Computed values

Within SevenNet-0 (machine-learned potential), a neutral Pt-on-Hf antisite defect (site 2 of 2) in hexagonal Hf2Pt3Ni3 in P6_3/mmc, #194 (48-atom cell, chemical potentials of the pure elements) is found to have a ΔE_f of 2.56 eV.

Within PBEsol+D3(BJ), a neutral vacancy on the S sublattice (site 1 of 4) in rhombohedral CdZn3S4 in R3m, #160 (32-atom cell, chemical potentials of the pure elements) (remark: doubtful: it includes the strain energy of another functional's geometry) is found to have a ΔE_f of 5.05 eV.